BaScZn4 in Pmmm; PET-OMat-S (machine-learned potential); polycrystalline shear modulus in the Voigt-Reuss-Hill approximation 22.84 GPa; Young's modulus (Voigt–Reuss–Hill average) 58.11 GPa; Hill-averaged Poisson ratio 0.272; speed of sound (longitudinal, polycrystalline) 3.643 km/s; aggregate shear-wave velocity VS 2.038 km/s; Debye temperature from elastic wave velocities 239.8 K
AlPt2Sc in #194; PET-OMat-S (machine-learned potential); polycrystalline shear modulus in the Voigt-Reuss-Hill approximation 50.31 GPa; Young's modulus (Voigt–Reuss–Hill average) 135.2 GPa; C11 218.6 GPa; C12 119.5 GPa; C13 98.93 GPa; C33 223.7 GPa
LiPbRhTi in #216; DFT-LDA; polycrystalline shear modulus in the Voigt-Reuss-Hill approximation 50.94 GPa; Young's modulus (Voigt–Reuss–Hill average) 136.4 GPa; C11 183.6 GPa; C12 119.2 GPa; C44 69.30 GPa
HfPtPdAu in I-4m2; PET-OMAD-S (machine-learned potential); polycrystalline shear modulus in the Voigt-Reuss-Hill approximation 80.72 GPa; Young's modulus (Voigt–Reuss–Hill average) 213.2 GPa; C11 259.2 GPa; C12 165.5 GPa; C13 161.2 GPa; C33 290.6 GPa